Computed values

| Formula | Functional | Remark | log10(k_1/s⁻¹), forward step, T = 200 °C | log10(k_1/s⁻¹), forward step, T = 300 °C | log10(k_1/s⁻¹), forward step, T = 400 °C | lg(k_rev/s⁻¹) at 300 °C, site-normalised, unit coverages |
|---|---|---|---|---|---|---|
| surface reaction cyclo[CH(O)CHCHCHCHCH](ads) → cyclo[CCHCH(O)CHCHCH](ads) + H(ads) on Mo(321) | harmonic transition-state theory on optB88-vdW//rev-vdW-DF2 | the same calculation in rev-vdW-DF2 missed its lab check on barriers | 1.3 | 3.4 | 4.8 | 2.2 |